DFT results

When the gas-phase dissociative ionization e⁻ + BBr3(SMe2) → BBr3 + Me2S⁺ + 2 e⁻ is calculated with r2SCAN-D4//ωB97X-D3(BJ) (remark: not checked against measurements), the thermochemical threshold energy at 0 K is 9.20 eV.
We ran r2SCAN-D4//ωB97X-D3(BJ) on the gas-phase dissociative ionization e⁻ + MoCp2F → MoCp2⁺ + F + 2 e⁻ (remark: not checked against measurements) and found that its thermochemical threshold energy at 0 K is 10.46 eV.